Simulation summary

- Ti4Ni3PtGe4 in P-43m: DFT-PBEsol bulk modulus 161 GPa